Simulation summary

At the r2SCAN level, Y2Ni3Si [P63/mmc, no. 194] shows a field gradient Vzz (Si) of 0.33 ×10²¹ V/m² and a field gradient's asymmetry (Si) of 0.00.
According to r2SCAN, ordered IrGe0.5Si0.5 [P21/c, no. 14] has a field gradient Vzz (Ge) of 8.29 ×10²¹ V/m², a field gradient's asymmetry (Ge) of 0.97, a quadrupole coupling size (Ge) of 39.3 MHz, a highest NQR line (Ge) of 6.03 MHz, a field gradient Vzz (Si) of -3.07 ×10²¹ V/m² and a field gradient's asymmetry (Si) of 0.58.
According to r2SCAN, Hf5MnCo4 [P4/mmm] has a field gradient Vzz (Mn) of 1.73 ×10²¹ V/m², a field gradient's asymmetry (Mn) of 0.00, a quadrupole coupling size (Mn) of 13.8 MHz and a highest NQR line (Mn) of 4.15 MHz.
At the r2SCAN level, LiZrSe2 [P-3m1, no. 164] shows a field gradient Vzz (Li) of -0.04 ×10²¹ V/m², a field gradient Vzz (Zr) of -3.90 ×10²¹ V/m², a field gradient's asymmetry (Zr) of 0.00, a quadrupole coupling size (Zr) of 16.6 MHz, a highest NQR line (Zr) of 4.97 MHz and a field gradient Vzz (Se) of 1.14 ×10²¹ V/m².
At the r2SCAN level, YRh3SiB [P-6m2] shows a field gradient Vzz (B) of -0.73 ×10²¹ V/m², a field gradient's asymmetry (B) of 0.00, a quadrupole coupling size (B) of 0.714 MHz and a highest NQR line (B) of 0.357 MHz.
At the r2SCAN level, RuSbTe [Pmn21, no. 31] shows a field gradient Vzz (Ru) of 7.74 ×10²¹ V/m², a field gradient's asymmetry (Ru) of 0.62, a quadrupole coupling size (Ru) of 86.1 MHz, a highest NQR line (Ru) of 24.3 MHz, a field gradient Vzz (Sb) of -29.0 ×10²¹ V/m² and a field gradient's asymmetry (Sb) of 0.77.
According to r2SCAN+rVV10, BaYbCdSbP [Cmc21, no. 36] has a field gradient Vzz (Ba) of 3.37 ×10²¹ V/m², a field gradient's asymmetry (Ba) of 0.38, a quadrupole coupling size (Ba) of 19.2 MHz, a highest NQR line (Ba) of 9.85 MHz, a field gradient Vzz (Cd) of 6.01 ×10²¹ V/m² and a field gradient's asymmetry (Cd) of 0.47.
According to r2SCAN+rVV10, Ba2AlGeP [P21/m, no. 11] has a field gradient Vzz (Al) of 4.42 ×10²¹ V/m², a field gradient's asymmetry (Al) of 0.37, a quadrupole coupling size (Al) of 15.7 MHz, a highest NQR line (Al) of 4.58 MHz, a field gradient Vzz (Ge) of 2.12 ×10²¹ V/m² and a field gradient's asymmetry (Ge) of 0.84.
At the r2SCAN+rVV10 level, BaLaAgS3 [Pnma] shows a field gradient Vzz (Ag) of 5.04 ×10²¹ V/m², a field gradient's asymmetry (Ag) of 0.39, a field gradient Vzz (Ba) of 2.62 ×10²¹ V/m², a field gradient's asymmetry (Ba) of 0.97, a quadrupole coupling size (Ba) of 14.9 MHz and a highest NQR line (Ba) of 8.57 MHz.
According to r2SCAN, Rb4AgZn3F12 [Im-3m, no. 229] has a field gradient Vzz (Rb) of 1.85 ×10²¹ V/m², a field gradient's asymmetry (Rb) of 0.00, a quadrupole coupling size (Rb) of 5.98 MHz, a highest NQR line (Rb) of 2.99 MHz, a field gradient Vzz (Ag) of 0.00 ×10²¹ V/m² and a field gradient Vzz (Zn) of -2.51 ×10²¹ V/m².
At the r2SCAN level, TaNb4Au [P2/m] shows a field gradient Vzz (Ta) of -5.16 ×10²¹ V/m², a field gradient's asymmetry (Ta) of 0.06, a quadrupole coupling size (Ta) of 395 MHz and a highest NQR line (Ta) of 84.7 MHz.
According to r2SCAN, CeRhSi [Pnma, no. 62] has a field gradient Vzz (Rh) of -2.14 ×10²¹ V/m², a field gradient's asymmetry (Rh) of 0.65, a field gradient Vzz (Si) of -2.11 ×10²¹ V/m² and a field gradient's asymmetry (Si) of 0.50.